SOGGA predicts that BaKAs (F-43m) (in the unit cell of KBaSb) (remark: doubtful) has a m_h* (harmonic average over directions) of 1.293 m0.
MS2 gives w-AlN a m_h* (harmonic average over directions) of 0.682 m0.
r²SCAN+D3(BJ) predicts that C10H8N2 (P2_1/c) (under an applied pressure of 1.5 GPa) (remark: doubtful) has a m_h* (harmonic average over directions) of 2.878 m0.
r²SCAN predicts that ScKSiSe2S2 (P2_1) (in the unit cell of KYSiSe2S2) has a m_h* (harmonic average over directions) of 1.541 m0.
PBEsol gives ferroelectric orthorhombic ZrO2 (+3% [010]/[100] shear strain) a m_h* (harmonic average over directions) of 2.076 m0, an elastic strain energy of 3.859 meV atom⁻¹ and a σ_shear of 3.647 GPa.
r²SCAN+D3(BJ) predicts that C10H4Cl5NO2S (P-1) (-3% strain along [001], no Poisson relaxation) (remark: doubtful) has a m_h* (harmonic average over directions) of 3.504 m0.
PBEsol gives InSc4N5 (I4/m) a m_h* (harmonic average over directions) of 0.433 m0, a G_Hill of 141.7 GPa, an isotropic Young's modulus in the Voigt–Reuss–Hill (VRH) scheme of 345.4 GPa, a C11 of 379.7 GPa and a C12 of 113.3 GPa.
r²SCAN gives Ag2ZnSiSSe3 (Cm) (+2.4% biaxial strain in the (001) plane, other dimensions held) (remark: doubtful) a m_h* (harmonic average over directions) of 0.552 m0.
mBJ gives RaSb2O6 (P-31m) (remark: doubtful) a m_h* (harmonic average over directions) of 2.551 m0.
r²SCAN gives TaLaO4 (I4_1/a) (under an applied pressure of 15 GPa) a m_h* (harmonic average over directions) of 2.079 m0.
LDA gives BaPdS2 (Cmcm) (-1% biaxial strain in the (001) plane) (remark: doubtful) a m_h* (harmonic average over directions) of 1.278 m0.
TM predicts that In4Ga2P5As (P3m1) has a m_h* (harmonic average over directions) of 0.167 m0.
r²SCAN predicts that Mg6TiO8 (Fm-3m) (+2% uniaxial strain along [001], other dimensions held) has a m_h* (harmonic average over directions) of 1.954 m0, an elastic strain energy of 3.030 meV atom⁻¹ and a σ_uniaxial (tensile > 0) of 4.695 GPa.
r²SCAN predicts that RbHg2InTe4 (I222) has a m_h* (harmonic average over directions) of 1.115 m0, a G_Hill of 7.72 GPa, an isotropic Young's modulus in the Voigt–Reuss–Hill (VRH) scheme of 19.47 GPa, a ν (Hill average) of 0.261 and a longitudinal sound speed in the polycrystalline material of 2.027 km/s.
r²SCAN+D3(BJ) gives Nb2O5 (P-1) a m_h* (harmonic average over directions) of 2.607 m0.
LDA gives KAlO2 (Pbca) (+1.6% biaxial strain in the (001) plane, other dimensions held) (remark: doubtful) a m_h* (harmonic average over directions) of 3.735 m0.
PBEsol predicts that CaAl2S4 (I422) (+1.6% uniaxial strain along [100]) (remark: doubtful) has a m_h* (harmonic average over directions) of 1.113 m0.
PBEsol+D3(BJ) predicts that C4H8N2S2 (C2/c) has a m_h* (harmonic average over directions) of 3.000 m0.
PBEsol predicts that kyanite (Al2SiO5) ((001) plane strained biaxially by +1%) (remark: doubtful: a label or description may not fit the structure that was computed) has a m_h* (harmonic average over directions) of 2.535 m0, an elastic strain energy of 1.851 meV atom⁻¹ and a mean in-plane stress (negative in compression) of 3.524 GPa.
PBEsol predicts that Nb2Ca2O7 (C2/m) (remark: doubtful) has a m_h* (harmonic average over directions) of 1.772 m0.
rVV10 gives C4H6Cl10Si4 (P-1) (at 8 GPa) (remark: doubtful) a m_h* (harmonic average over directions) of 1.518 m0.
HSEsol predicts that CaIn2I4 (C2/m) (remark: doubtful) has a m_h* (harmonic average over directions) of 2.187 m0.
SCAN predicts that TiK2Br4I2 (C2/m) has a m_h* (harmonic average over directions) of 1.201 m0 and a median photon energy of the optical transitions of 4.568 eV.
rVV10 gives C2H6Cl5SeTa (Cmc2_1) (under an applied pressure of 2 GPa) a m_h* (harmonic average over directions) of 2.699 m0.